formula & space group & method & result \\
\hline
Nb$_{2}$MnRu & P4/mmm & r2SCAN & interband ε2 (0.5 eV) 78; interband ε2 (0.75 eV) 61; interband ε2 (1 eV) 31; interband ε2 (1.25 eV) 25; interband ε2 (1.5 eV) 26; interband ε2 (2 eV) 32 \\
TiCrGe & Pnma & r2SCAN & formation energy -0.44 eV per atom \\